First-principles data

When Si2H6* on ScSi(010) (Sc/Si termination, cell with c < a < b) is calculated with rev-vdW-DF2 (remark: this method missed its lab check), the adsorption energy (negative if bound) is -1.84 eV and the formation energy (against SiH4(g) and H2(g)) is -1.73 eV.

When N_O in an amorphous-Ta2O5 stack between TiN(001) electrodes carrying 5.2×10¹⁴ additional O per cm² (9.9 Å from the electrode's outer plane at interface 1, in the amorphous Ta2O5, at a site bonded to 2 Ta, 8.6×10¹³ per cm²) is calculated with LAK (remark: one site in one model; not checked against measurements), the formation energy at the electrode's Fermi level (against N2 molecules and O2 molecules) is 3.51 eV.

We ran DFT (PBEsol) on Au3Zr (space group Pmmn, no. 59) (r2SCAN structure, axes a < c < b) and found that its ballistic conductance per area (across the (001) plane) is 0.394 ×10¹⁵ S/m², its ballistic conductance per area (across the (100) plane) is 0.471 ×10¹⁵ S/m², its ballistic conductance per area (across the (010) plane) is 0.705 ×10¹⁵ S/m², its ballistic conductance per area (across the (110) plane) is 0.546 ×10¹⁵ S/m², its ballistic conductance per area (across the (101) plane) is 0.465 ×10¹⁵ S/m² and its ballistic conductance per area (across the (011) plane) is 0.556 ×10¹⁵ S/m².

When an In atom (bonded to 6 O; 2.83 Å from the defect) at interstitial H (charge +1; as a hydroxyl; nearest metals Ga at 2.4 Å, In at 2.7 Å, Ga at 2.8 Å, In at 2.8 Å and In at 2.8 Å) in amorphous oxide with a metal composition of In:Ga:Zn = 4:2:3 is calculated with LAK on r2SCAN geometries (remark: such values missed their lab check, which had only other elements; a learned potential made the glass), the quadrupole coupling C_Q of ¹¹⁵In is -145 MHz.

When a free pair of neutral nitrogen and barium atoms (lowest electronic state found, head-on collision, by centre-of-mass energy) is calculated with scalar-relativistic CCSD(T) (remark: not checked against measurements; less sure, as one determinant describes the pair poorly), the distance of closest approach (at 3000 eV) is 0.2964 Å.

We ran r2SCAN+rVV10//rev-vdW-DF2 on the elementary step CH3C(CH2)(CH3)N* → CH3C(CH2)CH3* + N* over the nitrogen-terminated (10-11) facet of ε-phase TaN (remark: not checked against measurements) and found that its reaction energy (each species adsorbed separately) is -0.48 eV.

We ran ωB97M-V/C-PCM//B3LYP-D4 on the aqueous cleavage of the Si-O bond of Si(OH)2-O in the ring Si(OH)2O(SiH2O)3 (a cluster model of SiO2) by H3PO4 (3 further explicit waters, etchant at 1 mol/L, associative path) (remark: this method missed its lab check) and found that its Gibbs energy barrier at 25 °C (largest rise from the reactants or any minimum reached first) is 77.1 kJ/mol and its log10 of the Eyring rate per bond in s⁻¹ (25 °C, 1 mol/L of etchant) is -0.7.

We ran DFT (PBEsol) on Hf0.5Zr0.5O2 (polar orthorhombic Pca2₁) doped with Sm on 18.8% of the cation sublattice and charge-balanced by vacancies on 4.69% of O sites (stress-free, one quasi-random Hf13Zr13Sm6O61 cell, single domain, axis 1 the long one and 3 along the polarization as counted from fluorite) (remark: not checked against measurements; the polar phase is strongly distorted; a more distorted form of the stress-free polar phase is lower) and found that its piezoelectric constant d33 is -2.1 pm/V, its piezoelectric constant d31 is 3.5 pm/V, its piezoelectric constant d32 is -1.7 pm/V, its piezoelectric constant d15 is 1.5 pm/V, its piezoelectric constant d24 is 12.3 pm/V and its piezoelectric constant d33,f of a clamped film (along c) is -1.60 pm/V.

When the transition state in the aqueous cleavage of the Sn-O bond of Sn(OH)3-OSn(OH)2CH3 (a cluster model of a tin-oxo resist) by water (3 further explicit waters, in pure water, hydrolysis; at this point: Sn-O breaks) is calculated with ωB97M-V/SMD//B3LYP-D4, the Sn-O Wiberg bond order (bond to the leaving group) is 0.05, the intrinsic atomic orbital charge on the central Sn is 1.96 e and the intrinsic atomic orbital charge on the leaving O is -0.89 e.

When a surface N atom (bonded to H and Si, and to Hf of the adsorbate; accepting an H bond from N, donating an H bond to N; 0.1 Å above the adsorbate-free surface's top heavy atom) beside the adsorbed product of the step N-Hf(C5H5)(NMe2)2* + N2H4 → N-Hf(C5H5)(NMe2)(NHNH2)* + HNMe2 (earlier: HfCp(NMe2)3 binds at N-H and loses NMe2 as HNMe2) on β-Si3N4(0001) surface with 6.0 NH2 and 6.0 NH groups per nm² (coverage 0.67 per nm²) is calculated with r2SCAN ΔSCF on r2SCAN+rVV10 geometries (remark: its lab check passed, but had no case like this; the product may have lower forms), the core-level N 1s binding energy (from the vacuum level of the adsorbate-free surface, calibrated to one measured line) is 400.34 eV, the core-level N 1s binding-energy shift (relative to the substrate's own line) is -0.08 eV, the initial-state part of the N 1s shift (relative to the substrate's own line) is -0.06 eV and the final-state (screening) part of the N 1s shift (relative to the substrate's own line) is -0.02 eV.

When a single Cu adatom on one-layer WSe2 is calculated with transition-state theory on rev-vdW-DF2 with r2SCAN+rVV10's prefactor (remark: the same calculation in r2SCAN+rVV10 missed its lab check on barriers), the rate per path of hopping in the easiest direction (25 °C) is 2.4e+10 s⁻¹, the rate per path of hopping in the easiest direction (100 °C) is 7e+10 s⁻¹ and the rate per path of hopping in the easiest direction (250 °C) is 2.4e+11 s⁻¹.

When Si migration toward the interior of Al3Sc at its Al/Sc-terminated (111) facet (1.1 Si atoms/nm², from its most stable site on the surface to that up to 2.15 Å deep) is calculated with RPBE on rescaled rev-vdW-DF2 geometries (remark: not checked against measurements; the saddle leads to a state with a displaced host atom), the overall barrier (without zero-point energy) is 0.97 eV.

When an O atom (bonded to 2 In and 1 Ga; 3.13 Å from the defect) at an O vacancy (charge 0; the missing O was bonded to 2 In and 1 Ga; nearest metals Ga at 1.7 Å, In at 2.0 Å, In at 2.5 Å, Zn at 2.9 Å and In at 3.0 Å) in amorphous InGaZnO4 (cooled at 270 K/ps) is calculated with LAK on r2SCAN geometries (remark: such values missed their lab check; a learned potential made the glass), the quadrupole coupling C_Q of ¹⁷O is 4.19 MHz.

We ran transition-state theory on RPBE with r2SCAN+rVV10's prefactor on Ti/Ta(110) (single adatom) (remark: the same calculation in r2SCAN+rVV10 missed its lab check on barriers; functionals disagree on its spin) and found that its rate per path of hopping in the easiest direction (25 °C) is 1.4e+08 s⁻¹, its rate per path of hopping in the easiest direction (100 °C) is 9.7e+08 s⁻¹, its rate per path of hopping in the easiest direction (250 °C) is 8.7e+09 s⁻¹ and its rate per path of hopping in the easiest direction (400 °C) is 2.9e+10 s⁻¹.

When ZrO2 (polar orthorhombic Pca2₁) doped with Ga on 12.5% of the cation sublattice and charge-balanced by vacancies on 3.12% of O sites ((001) film at 0% biaxial strain, one quasi-random Zr28Ga4O62 cell, single domain, axis 1 the long one and 3 along the polarization as counted from fluorite) is calculated with DFT (PBEsol) (remark: not checked against measurements; the polar phase is strongly distorted), the piezoelectric constant d33,f of a clamped film (along its normal) is -3.06 pm/V.

When the gas-phase reaction BMe2(OEt) → BHMe2 + MeCHO is calculated with r2SCAN-D4//PBE0-D3(BJ) (remark: not checked against measurements), the reaction enthalpy at 298 K is 208.5 kJ/mol.

When PH2(a) → PH(a) + H(a) on the Rh(111) facet is calculated with harmonic transition-state theory on rev-vdW-DF2 (remark: this method missed its lab check on barriers; the saddle is mainly another motion than the bond's breaking), the log10 of the forward rate constant in s⁻¹ (200 °C) is 12.2, the log10 of the forward rate constant in s⁻¹ (300 °C) is 12.3, the log10 of the forward rate constant in s⁻¹ (400 °C) is 12.4 and the log10 of the backward rate constant in s⁻¹ (300 °C, per site at unit coverages) is 6.1.

We ran HSE06 on r2SCAN geometries on an O atom (bonded to 1 In, 1 Ga and 2 Zn; to 3 In and 1 Ga without the defect; 3.79 Å from the defect) at an O vacancy holding one H (charge -1; as H on metal; the missing O was bonded to 3 In and 1 Zn; nearest metals In at 2.0 Å, In at 2.1 Å, Zn at 2.3 Å, In at 2.5 Å and Zn at 3.3 Å) in amorphous oxide with a metal composition of In:Ga:Zn = 2:1:1 (remark: such values missed their lab check; a learned potential made the glass; it may ionize in a larger cell; metals trap two of the electrons, and in HSE06 such forms are almost never as stable as charge +1; includes a lasting rearrangement of the glass) and found that its quadrupole coupling C_Q of ¹⁷O is 2.78 MHz.

We ran LAK on r2SCAN geometries on an O atom (bonded to 2 In and 2 Zn; 2.83 Å from the defect) at an O vacancy (charge 0; the missing O was bonded to 3 In and 1 Ga; nearest metals In at 2.0 Å, In at 2.1 Å, In at 2.3 Å, Ga at 2.6 Å and In at 3.5 Å) in amorphous oxide with a metal composition of In:Ga:Zn = 5:1:3 (remark: such values missed their lab check; a learned potential made the glass; it may ionize in a larger cell) and found that its quadrupole coupling C_Q of ¹⁷O is 1.56 MHz.

When a Mo atom (in F5Mo; bonded to 5 F, and to 2 O of the surface) of reacted MoF6 (split into F5Mo (on Hf and O) and F (on Hf)) on bare monoclinic HfO2(-111) (coverage 0.76 per nm²) is calculated with r2SCAN on r2SCAN+rVV10 geometries (remark: other products may be lower; less sure, as electrons probably drifted into a level that the hole pulls down), the Bader charge of Mo (with the core hole, counting its charge) is 2.70 e and the adsorbate's gain of Bader electrons with the core hole (which overstates the charge transfer) is 0.81.

When the ligand transfer F* + BCl3 → Cl* + BFCl2, which hands Cl to a top Hf atom (originally bonded to 6 F) on HfF4 in the amorphous phase (1.39 nm² cell) is calculated with RPBE//r2SCAN+rVV10 (remark: r2SCAN+rVV10 missed its lab check on barriers; a ligand has nearly transferred in the adsorbed state; a lower path may exist; much of the barrier may be the way back from a partly reacted state; one site of one small amorphous model; this method's largest rise lies between other states), the activation barrier (from the adsorbed state) is -0.04 eV.

We ran B2GP-PLYP-D3(BJ)//ωB97X-D3(BJ) on the gas-phase dissociative electron attachment e⁻ + SiMe3Cl → SiMe2Cl + CH3⁻ (remark: not checked against measurements) and found that its thermochemical threshold energy at 0 K is 3.91 eV.

We ran PBE0-D3(BJ) on the gas-phase reaction InMe2(OMe) → InMe2 + OMe (remark: not checked against measurements) and found that its bond dissociation enthalpy at 298 K is 309.5 kJ/mol and its reaction entropy at 298 K and 1 bar is 165 J/(mol K).

We ran r2SCAN+rVV10//rev-vdW-DF2 on an adlayer of Cp on Ni/Si-terminated NiSi(010) (axes b < a < c) (1.16 nm² cell) (remark: not checked against measurements; a forced packing, past saturation) and found that its mean formation energy per adsorbate (4.3 per nm², against CH4(g) and H2(g)) is 5.88 eV.